| crystal | space group | case | functional | softest optical mode frequency at q = 0 (negative if unstable) [cm^-1] |
|---|---|---|---|---|
| Bi2S3 | R-3c, #167 | -0.8% uniaxial strain along [0001] | SevenNet-0 (machine-learned potential) | 19.54 |